BEEF-vdW gives the CaZnP(110) surface [C2/m] (film thickness 3.7 Å) an ionization energy of 4.32 eV.